Computed values

## ordered PdPtSi0.5Ge1.5 (space group I4mm, no. 107)
rSCAN results
remark: doubtful: it includes the strain energy of another functional's geometry
formation energy per atom: -0.38 eV/atom

## Ga6BiPO14 (space group R3m)
WC results
remark: doubtful: it includes the strain energy of another functional's geometry
formation energy per atom: -1.66 eV/atom

## CaGe2O5 (space group P-1, no. 2)
r2SCAN meta-GGA results
formation energy per atom: -2.32 eV/atom

## greenockite (CdS)
PET-OMat-S+D3(BJ) (machine-learned potential) results
formation energy per atom: -0.69 eV/atom
lab value: formation enthalpy = -161.92 kJ/mol (298 K)

## La8O4Se3S5 (space group P1, no. 1)
MACE-MPA-0 (machine-learned potential) results
formation energy per atom: -2.70 eV/atom

## TaNbRu2 (space group P4/mmm)
r2SCAN meta-GGA results
formation energy per atom: -0.33 eV/atom

## CsNbF6 (space group R-3, no. 148)
PET-MAD-S 1.6 (machine-learned potential) results
formation energy per atom: -3.45 eV/atom

## ordered Hf0.5Zr0.5Mo2 (space group F-43m, no. 216)
DFT (PBE) results
formation energy per atom: -0.16 eV/atom

## β-PbO
r2SCAN+rVV10 results
formation energy per atom: -1.27 eV/atom
lab value: formation enthalpy = -217.3 kJ/mol (massicot (yellow), 298.15 K)